## monoclinic ScGaO₃ (space group C2/m)
PBEsol results
remark: doubtful
hole mass (harmonic mean over directions): 2.864 m_e

## tetragonal Na₂AlGaS₄ (space group I-4)
r2SCAN+D3(BJ) results
hole mass (harmonic mean over directions): 0.735 m_e

## orthorhombic BeZn₃S₄ (space group Amm2)
r2SCAN-L results
hole mass (harmonic mean over directions): 0.500 m_e

## rhombohedral Bi₂ScAlO₆ (space group R3)
PBEsol results
remark: doubtful
hole mass (harmonic mean over directions): 1.953 m_e

## CaSb2TiO6 (space group R3)
MS1 results
hole mass (harmonic mean over directions): 3.813 m_e

## Sb2Se3S (space group Cm)
HSE06+D3(BJ) results
hole mass (harmonic mean over directions): 0.344 m_e
shear modulus (Hill average): 14.27 GPa
Young's modulus (Hill average): 37.37 GPa
highest zone-centre vibration of the computed cell: 334.1 cm⁻¹
energy of mixing from SbSe2 and SbS2 in the C2/m structure: -6.809 meV/atom
Poisson's ratio (Hill average): 0.310

## tetragonal Ba₃SrCl₄Br₄ (space group I4mm)
PBEsol results
remark: doubtful
hole mass (harmonic mean over directions): 1.038 m_e

## tetragonal Li₂TeBr₄I₂ (space group I4/m)
r2SCAN results
hole mass (harmonic mean over directions): 0.119 m_e

## rhombohedral K₄LiI₅ (space group R-3m)
r2SCAN results
hole mass (harmonic mean over directions): 5.077 m_e

## trigonal HfSi₂C₃ (space group P3m1)
PBEsol results
hole mass (harmonic mean over directions): 0.457 m_e

## monoclinic CaPbGa₂O₅ (space group Cm)
PBEsol results
hole mass (harmonic mean over directions): 1.241 m_e
shear modulus (Hill average): 49.63 GPa
Young's modulus (Hill average): 132.0 GPa
highest zone-centre vibration of the computed cell: 732.1 cm⁻¹
energy of mixing from Ca2Ga2O5 and Pb2Ga2O5 in the Ima2 structure: 14.94 meV/atom
Poisson's ratio (Hill average): 0.330

## orthorhombic CrIn₂SbO₈ (space group Cmmm)
PBEsol results
remark: doubtful
hole mass (harmonic mean over directions): 1.778 m_e

## rhombohedral Sc₂InAl₂N₅ (space group R3m)
r2SCAN results
hole mass (harmonic mean over directions): 0.650 m_e

## Ag2Al2SSe3 (space group C2)
SOGGA11 results
hole mass (harmonic mean over directions): 1.062 m_e

## InBN2 (space group P-4m2)
LDA results
hole mass (harmonic mean over directions): 0.320 m_e
shear modulus (Hill average): 121.1 GPa
Young's modulus (Hill average): 309.0 GPa
elastic constant C11: 416.3 GPa
elastic constant C12: 76.04 GPa

## monoclinic Li₂TeI₄Br₂ (space group C2)
r2SCAN+D3(BJ) results
hole mass (harmonic mean over directions): 0.765 m_e
highest zone-centre vibration of the computed cell: 259.1 cm⁻¹
energy of mixing from Li2TeI6 and Li2TeBr6 in the P-31m structure: 7.135 meV/atom

## tetragonal BaTiN₂ (space group P4/nmm)
PBEsol results
remark: doubtful
hole mass (harmonic mean over directions): 0.869 m_e

## orthorhombic manganese orthostannate (Mn₂SnO₄) (space group Cmmm)
AM05 results
remark: doubtful
hole mass (harmonic mean over directions): 1.007 m_e

## tetragonal FrBa₂F₅ (space group I4/mmm)
PBEsol results
remark: doubtful
hole mass (harmonic mean over directions): 1.383 m_e

## tetragonal Na₂AsH (space group I4mm)
r2SCAN results
hole mass (harmonic mean over directions): 0.475 m_e

## monoclinic Cu₂CdSiSe₂Te₂ (space group C2)
PBEsol results
hole mass (harmonic mean over directions): 0.131 m_e
shear modulus (Hill average): 24.14 GPa
Young's modulus (Hill average): 64.13 GPa
highest zone-centre vibration of the computed cell: 378.1 cm⁻¹
Poisson's ratio (Hill average): 0.329
longitudinal speed of sound in a polycrystal: 4.046 km/s

## rhombohedral Ba₂HgO₃ (space group R-3m)
mTASK results
hole mass (harmonic mean over directions): 2.084 m_e

## Ca2As3PN8 (space group P1)
r2SCAN results
hole mass (harmonic mean over directions): 1.422 m_e
highest zone-centre vibration of the computed cell: 1046 cm⁻¹
energy of mixing from CaP2N4 and CaAs2N4 in the Cc structure: 11.3 meV/atom

## HfTi2C3 (space group P3m1)
GLLB-SC results
remark: doubtful
hole mass (harmonic mean over directions): 1.037 m_e